{"compound": "CoPt2Ni", "space_group": "P2/m", "method": "LDA", "atomic volume [A^3/atom]": 13}